Computed values

- the reaction Al(N(CH3)2)3F* → Al(N(CH3)2)2F* + N(CH3)2* on Al-terminated D023-ZrAl3(110): r²SCAN+rVV10//rev-vdW-DF2 (remark: the same calculation in rev-vdW-DF2 missed its lab check) activation barrier from the adsorbed reactant 0.39 eV
- CH$_3$CCHC(CH$_2$)O* → CH$_2$CCHC(CH$_2$)O* + H* on Al/Cu-terminated η2-CuAl(001) (axes b < c < a): rev-vdW-DF2 (remark: this method missed its lab check) activation barrier from the adsorbed reactant 1.38 eV
- reaction Hf(NH3)CpCl2* → Hf(NH2)CpCl2* + H* on Hf/N-terminated HfN(100): r²SCAN+rVV10//rev-vdW-DF2 (remark: the same calculation in rev-vdW-DF2 missed its lab check; the barrier may be too low, as DFT didn't follow the whole path) activation barrier from the adsorbed reactant 0.66 eV
- surface decomposition of CH$_3$C(O)CHC(CH$_2$)O* to CH$_3$CCHC(CH$_2$)O* + O* on the Al termination of NiAl(100): optB88-vdW//rev-vdW-DF2 (remark: the same calculation in rev-vdW-DF2 missed its lab check) activation barrier from the adsorbed reactant 0.43 eV